Formula	Space group	Case	Method	Remark	Result
orthorhombic ordered K0.2Na0.8Cl	Immm, orthorhombic	-	r2SCAN meta-GGA	-	computed bandgap energy 5.78 eV
trigonal KCsTeSe	P3m1, trigonal	uniaxial [11-20] strain of +1.2%	PET-MAD-S 1.6+D3(BJ) (machine-learned potential)	-	volume 43.5 A^3/atom
tetragonal Li2Ba2STeF2	P4mm, tetragonal	-	PET-MAD-S 1.6 (machine-learned potential)	-	enthalpy of formation -2.70 eV per atom
rhombohedral MgCd3S2Te2	R3m, rhombohedral	-	r2SCAN meta-GGA	-	compression modulus 47 GPa
tetragonal Cs2SiCl5Br	I4mm, tetragonal	-	r2SCAN meta-GGA	-	ρ 3.289 g/cm3; average distance from each atom to its closest neighbor 2.571 angstrom; lattice parameter a 7.373 angstrom; cell parameter along the c axis 10.24 angstrom; mean bond length between the Si site and its 6 nearest neighbours 2.263 angstrom
tetragonal CuMo4Ti5	P4/mmm, tetragonal	-	r2SCAN meta-GGA	-	enthalpy of formation -0.06 eV per atom
Mg2Co2Sn	P4/mbm	-	HSE06 hybrid DFT	doubtful: it relaxed to a cell whose proportions differ from the given one's by over 8%	computed bandgap energy 0.00 eV
Cr2P	Pnma	-	rev-vdW-DF2	-	DOS within ~0.4 eV of EF 1.061 states/eV per atom; spin polarisation near the Fermi level 0.99 %; max. atomic spin moment ms 1.053 μ_B
tetragonal ordered Si0.5Ge0.5	P-4m2, tetragonal	-	PET-OMat-S (machine-learned potential)	-	compression modulus 72 GPa
HfTaSi4C6	Cm	-	r2SCAN meta-GGA	-	mean bond length between the Ta site and its 4 nearest neighbours 2.087 angstrom
orthorhombic Mo2VRuN2	Amm2, orthorhombic	-	r2SCAN meta-GGA	-	enthalpy of formation -0.26 eV per atom
tetragonal MgCu6Ge	P4/mmm, tetragonal	-	PET-OMat-S (machine-learned potential)	without LO-TO splitting	maximum zone-center phonon frequency (no LO-TO splitting) 293 cm^-1
orthorhombic CoFe7	Pmmm, orthorhombic	same cell size and shape as Fe7Pt	r2SCAN meta-GGA	-	DOS within ~0.2 eV of EF 0.664 states/eV per atom; spin polarisation near the Fermi level -61.24 %; max. atomic spin moment ms 2.956 μ_B; element-resolved orbital moment for the most magnetic element 0.049 μ_B
Cd3CaO4	Cmmm	-	DFT (PBEsol)	-	enthalpy of formation -1.59 eV per atom
rhombohedral BiIn5Au6	R32, rhombohedral	uniaxial [1-100] strain of +4.5%, laterally clamped	PET-OMAD-S (machine-learned potential)	-	strain energy per atom 11.66 meV/atom; σ_uniaxial (tensile > 0) 3.529 GPa
tetragonal SnCoLa5	P4/mmm, tetragonal	-	PBEsol+DMFT	-	largest lasting magnetic moment of any d shell in the paramagnetic regime 0.262 μ_B; maximum instantaneous local moment of a d shell 1.510 μ_B; quasiparticle mass enhancement 1.077